Simulation summary

With r2SCAN, we obtain for RhPdPtSn (F-43m) a 4d-projected electron count per Rh site in the occupied bands of 8.5, an occupied Rh 4d band center relative to the Fermi level of -2.18 eV, a 4d-projected electron count per Pd site in the occupied bands of 9.3, an occupied Pd 4d band center relative to the Fermi level of -2.56 eV, a 5d-projected electron count per Pt site in the occupied bands of 9.1 and an occupied Pt 5d band center relative to the Fermi level of -3.44 eV.

Calculations on C12H18IN (No. 4) with r2SCAN+rVV10 yield a 2p-projected electron count per C site in the occupied bands of 2.9, an occupied C 2p band centre relative to the VBM of -5.33 eV, a 1s-projected electron count per H site in the occupied bands of 0.7, an occupied H 1s band centre relative to the VBM of -5.81 eV, a 2p-projected electron count per N site in the occupied bands of 2.5 and an occupied N 2p band centre relative to the VBM of -6.65 eV.

Calculations on O5 P1 Sn1 V1 (No. 2) with r2SCAN+U yield a 3p-projected electron count per P site in the occupied bands of 1.0, an occupied P 3p band centre relative to the VBM of -7.34 eV, a 2p-projected electron count per O site in the occupied bands of 5.0 and an occupied O 2p band centre relative to the VBM of -4.99 eV.

With r2SCAN+rVV10, we obtain for C7H6ClN5Zn (Cc) a 1s-projected electron count per H site in the occupied bands of 0.7, an occupied H 1s band centre relative to the VBM of -5.39 eV, a 3p-projected electron count per Cl site in the occupied bands of 5.7 and an occupied Cl 3p band centre relative to the VBM of -0.96 eV.

With r2SCAN, we obtain for Ag1 Zn10 Zr1 (No. 47) a 4d-projected electron count per Zr site in the occupied bands of 3.8, an occupied Zr 4d band center relative to the Fermi level of -1.71 eV, a 4d-projected electron count per Ag site in the occupied bands of 9.9, an occupied Ag 4d band center relative to the Fermi level of -4.69 eV, a 3d-projected electron count per Zn site in the occupied bands of 10 and an occupied Zn 3d band center relative to the Fermi level of -7.86 eV.

With r2SCAN, we obtain for Cr1 Pt2 Ta1 (No. 123) a 5d-projected electron count per Ta site in the occupied bands of 3.9, an occupied Ta 5d band center relative to the Fermi level of -3.24 eV, a 3d-projected electron count per Cr site in the occupied bands of 5.1, an occupied Cr 3d band center relative to the Fermi level of -1.90 eV, a 5d-projected electron count per Pt site in the occupied bands of 8.8 and an occupied Pt 5d band center relative to the Fermi level of -4.36 eV.

Calculations on rock-salt CaTe (No. 225) with r2SCAN+rVV10 yield a 5s-projected electron count per Te site in the occupied bands of 1.8, an occupied Te 5s band centre relative to the VBM of -10.10 eV, a 5p-projected electron count per Te site in the occupied bands of 5.4 and an occupied Te 5p band centre relative to the VBM of -1.66 eV.

With r2SCAN, we obtain for ZrTiN (Pmmn) a 4d-projected electron count per Zr site in the occupied bands of 2.9, an occupied Zr 4d band center relative to the Fermi level of -1.67 eV, a 3d-projected electron count per Ti site in the occupied bands of 2.6, an occupied Ti 3d band center relative to the Fermi level of -2.69 eV, a 2p-projected electron count per N site in the occupied bands of 4.1 and an occupied N 2p band center relative to the Fermi level of -5.36 eV.

Calculations on Ba2 Ce1 Np1 O6 (No. 225) with r2SCAN+U yield a 6d-projected electron count per Np site in the occupied bands of 1.5, an occupied Np 6d band centre relative to the VBM of -4.22 eV, a 5f-projected electron count per Np site in the occupied bands of 3.8, an occupied Np 5f band centre relative to the VBM of -0.99 eV, a 2p-projected electron count per O site in the occupied bands of 4.8 and an occupied O 2p band centre relative to the VBM of -3.36 eV.

With r2SCAN, we obtain for Ag1 Au4 Ca2 Zn3 (No. 115) a 4d-projected electron count per Ag site in the occupied bands of 9.9, an occupied Ag 4d band center relative to the Fermi level of -4.77 eV, a 5d-projected electron count per Au site in the occupied bands of 9.8, an occupied Au 5d band center relative to the Fermi level of -4.81 eV, a 3d-projected electron count per Zn site in the occupied bands of 10 and an occupied Zn 3d band center relative to the Fermi level of -7.54 eV.

With r2SCAN, we obtain for Rb2Pb2Ge2O7 (P-3m1) a 4s-projected electron count per Ge site in the occupied bands of 0.5, an occupied Ge 4s band centre relative to the VBM of -6.69 eV, a 4p-projected electron count per Ge site in the occupied bands of 1.0, an occupied Ge 4p band centre relative to the VBM of -3.52 eV, a 2p-projected electron count per O site in the occupied bands of 5.0 and an occupied O 2p band centre relative to the VBM of -1.80 eV.

With r2SCAN, we obtain for La3Rh2Cu2Ge2Si2 (Immm) a 3d-projected electron count per Cu site in the occupied bands of 9.7, an occupied Cu 3d band center relative to the Fermi level of -3.44 eV, a 4s-projected electron count per Ge site in the occupied bands of 1.3, an occupied Ge 4s band center relative to the Fermi level of -8.56 eV, a 4p-projected electron count per Ge site in the occupied bands of 3.1 and an occupied Ge 4p band center relative to the Fermi level of -2.40 eV.

With r2SCAN, we obtain for Zr3Co2RuGa3 (P-62m) a 4d-projected electron count per Zr site in the occupied bands of 3.1, an occupied Zr 4d band center relative to the Fermi level of -2.24 eV, a 3d-projected electron count per Co site in the occupied bands of 7.8, an occupied Co 3d band center relative to the Fermi level of -1.91 eV, a 4d-projected electron count per Ru site in the occupied bands of 7.4 and an occupied Ru 4d band center relative to the Fermi level of -2.32 eV.

Calculations on As2 O6 Sn1 Tl2 (No. 164) with r2SCAN+rVV10 yield a 6s-projected electron count per Tl site in the occupied bands of 1.8, an occupied Tl 6s band centre relative to the VBM of -3.51 eV, a 6p-projected electron count per Tl site in the occupied bands of 0.7, an occupied Tl 6p band centre relative to the VBM of -2.77 eV, a 5s-projected electron count per Sn site in the occupied bands of 0.7 and an occupied Sn 5s band centre relative to the VBM of -7.40 eV.

With r2SCAN+rVV10, we obtain for Be1 Cd1 Te2 (No. 33) a 4d-projected electron count per Cd site in the occupied bands of 10, an occupied Cd 4d band centre relative to the VBM of -8.44 eV, a 5s-projected electron count per Te site in the occupied bands of 1.6, an occupied Te 5s band centre relative to the VBM of -11.06 eV, a 5p-projected electron count per Te site in the occupied bands of 4.6 and an occupied Te 5p band centre relative to the VBM of -2.39 eV.

Calculations on Ga1 Mn3 Pt4 (No. 139) with r2SCAN yield a 3d-projected electron count per Mn site in the occupied bands of 5.5, an occupied Mn 3d band center relative to the Fermi level of -3.19 eV, a 5d-projected electron count per Pt site in the occupied bands of 9.1, an occupied Pt 5d band center relative to the Fermi level of -3.82 eV, a 4s-projected electron count per Ga site in the occupied bands of 1.3 and an occupied Ga 4s band center relative to the Fermi level of -7.53 eV.